formula & symmetry & case & functional & remark & result \\
\hline
oxygen vacancy in 3:1:1 amorphous In-Ga-Zn oxide (In:Ga:Zn cation ratio) & - & - & HSE06 (relaxed in HSE06) & a learned potential made the glass; probably too shallow; leaves out levels buried in the valence band; some of its traps are shallow in r2SCAN, and may ionise in a larger cell & SD over sites of the filled KS defect level, q = 0 0.34 eV \\
MnP-type NiSi & - & pair made of Pd substituting for Ni and a vacancy on the Ni sublattice, in the lowest form on its migration path & r2SCAN & a rival form or path lies close; not checked against measurements & lowest eigenvalue of the elastic dipole tensor (positive for lattice expansion) 0.1 eV; middle principal value of the elastic dipole tensor P$_{ij}$ (positive = expands the crystal) 1.8 eV; highest principal component of the elastic dipole tensor, P$_{max}$ (positive for expansion of the host) 2.6 eV \\
pair of neutral Ca and Cd atoms in vacuum & - & lowest electronic state found, spin-unrestricted & scalar-relativistic r2SCAN & - & net number of unpaired spins at a separation of 1.2 Å 2; net number of unpaired spins at a separation of 1.3 Å 2; net number of unpaired spins at a separation of 1.4 Å 2; net number of unpaired spins at a separation of 1.5 Å 2; net number of unpaired spins at a separation of 1.6 Å 2; net number of unpaired spins at a separation of 1.8 Å 2 \\
aqueous [Ta(H2PO2)(OH)4(H2O)] & - & octahedral, singlet, ligand bound by 1 O; ligand, in any protonation state: hypophosphite & ωB97M-V/SMD//B3LYP-D4 with no outer waters & - & HOMO energy -10.602 eV; LUMO level (possibly a diffuse orbital) 0.762 eV; solvation energy ΔE$_{solv}$ in implicit solvent -111.4 kJ/mol; dipole moment 3.21 D \\
CH$_3$C(CH$_2$)NC(CH$_3$)N adsorbed on the Al/Ni-terminated NiAl(110) surface & - & - & rev-vdW-DF2 & - & net Bader charge of the adsorbate -1.40 e; work function change upon adsorption at one adsorbate per 0.94 nm² -0.90 eV; ω$_{max}$ of the adsorbate (harmonic) 3142 cm⁻¹ \\
selenium-doped InAs (F-43m) with a dopant concentration of 5.6×10²⁰ atoms/cm³ (3.12% of the arsenic replaced) & - & periodic array of neutral dopants, at the undoped r2SCAN+rVV10 lattice, no spin-orbit coupling & TASK on r2SCAN geometries & the same calculation in HSE06 missed its lab check; the sampled k-points may miss some valleys & increase in the optical gap ΔE$_g$,opt (undoped host, equal electron density in jellium) 1.363 eV; optical mass of the pristine host at the same free-electron density with compensating jellium 0.261 m_e; bare plasma frequency ω$_p$ of the dopant-free host with equally many electrons in jellium 1.71 eV \\
adsorbate-free Si(100) with buckled Si-Si dimers in a p(2×2) arrangement & - & Si atom (bonded to 3 H and N) of intact adsorbed SiH3(NMe2), coverage 0.85 per nm² & PBEsol ΔSCF on r2SCAN+rVV10 geometries & its lab check passed, but had no case like this; at best metastable, as a reacted form is lower & Si 2p3/2 XPS peak position on a binding-energy scale zeroed at the adsorbate-free surface's vacuum level and calibrated with one measured line 106.10 eV; E$_B$(Si 2p3/2) − E$_B$(substrate Si 2p3/2) 1.76 eV \\
Pt$_3$O$_4$ & Pm-3n, #223 & r2SCAN structure & LAK & - & areal ballistic conductance for transport normal to the (001) plane 0.393 ×10¹⁵ S/m²; areal ballistic conductance for transport normal to the (110) plane 0.447 ×10¹⁵ S/m²; areal ballistic conductance for transport normal to the (111) plane 0.485 ×10¹⁵ S/m² \\
initially clean monoclinic HfO$_2$(-111) with 5.3 × 10¹⁴ O atoms per cm² replaced, each by 2 Br atoms & - & 1.31 nm² cell & r2SCAN+rVV10 & a rebuilt layer, which a real surface needn't reach & ΔE$_{vac}$ vs. the unmodified surface (referenced to the potential deep in the slab) 1.56 eV \\
aqueous conversion of [Hf(C2H5O2)(OH)3(H2O)] (octahedral, singlet, ligand bound by 1 alcohol O and 1 alcohol OH, protonated at coordinated alcohol O) to [Hf(C2H5O2)(OH)3(H2O)2] (octahedral, singlet, ligand bound by 1 alcohol O, protonated at alcohol O) & - & balanced by liquid water; ligand, in any protonation state: ethylene glycol & ωB97M-V/SMD//B3LYP-D4 with 12 explicit outer waters and a learned potential's vibrations & not checked against measurements; unsure by about 10 kJ/mol & change in standard Gibbs free energy at 25 °C 9.0 kJ/mol \\
CuAu-type In$_{0.5}$Ga$_{0.5}$As & - & diffusion of As-site P via As vacancies, an ordered alloy, path: the lowest for long-range travel within one plane, charge +1 & r2SCAN & a rival form or path lies close; not checked against measurements & migration barrier at a hydrostatic volumetric strain of -1.5% 2.549 eV; migration barrier at a hydrostatic volumetric strain of +1.5% 2.387 eV; migration energy at -2% biaxial strain in the (001) plane 2.706 eV; migration energy at +2% biaxial strain in the (001) plane 2.204 eV; migration energy at -1% strain under uniaxial stress along [100] of the tetragonal cell, most favorable orientation 2.584 eV; migration energy at +1% strain under uniaxial stress along [100] of the tetragonal cell, most favorable orientation 2.465 eV \\
dissociative electron ionisation of an isolated WOCl$_4$(OH$_2$) molecule giving neutral WCl$_4$(OH$_2$), O⁺ and 2 outgoing electrons & - & - & ωB97M-V//ωB97X-D3(BJ) & not checked against measurements & E$_{th}$ (thermochemical, 0 K) 19.50 eV \\
uncharged aqueous species [WO$_2$(C$_3$H$_3$O$_4$)$_2$(H$_2$O)] & - & octahedral, singlet, ligand bound by 3 carboxyl O, protonated at carboxyl O ×2; ligand, in any protonation state: malonate & ωB97M-V/SMD//B3LYP-D4 with 12 explicit outer waters & a species often fell apart among outer waters & total IAO charge on the outer water molecules 0.14 e \\
amorphous InGaZnO4 of low density (5.24 g/cm³) & - & Ga atom (bonded to 4 O; 3.82 Å from the defect) at interstitial H (charge +1; as a hydroxyl; nearest metals Ga at 2.4 Å, In at 2.6 Å, Zn at 3.2 Å, Zn at 3.4 Å and Ga at 3.8 Å) & r2SCAN & such values missed their lab check; a learned potential made the glass; the structure isn't a minimum in HSE06 & ⁷¹Ga quadrupole coupling constant (C_Q) 14.0 MHz; quadrupolar asymmetry parameter η$_Q$ 0.60 \\
pair of neutral He and Rb atoms in vacuum & - & lowest electronic state found, relative to the separate atoms & scalar-relativistic PBE0 & not checked against measurements & V(r = 1.3 Å) 9.528 eV; V(r = 1.4 Å) 6.796 eV; V(r = 1.5 Å) 4.821 eV; V(r = 1.6 Å) 3.406 eV; V(r = 1.8 Å) 1.697 eV; V(r = 2 Å) 0.861 eV \\
atomic fluorine adsorbed on the clean (10-10) facet of Ru & - & coverage 1.09 per nm² & RPBE & the same calculation in r2SCAN+rVV10 missed its lab check & adsorbate binding energy E$_b$ (more negative = stronger binding) -4.06 eV; adsorption energy relative to ½ F$_2$ -3.07 eV \\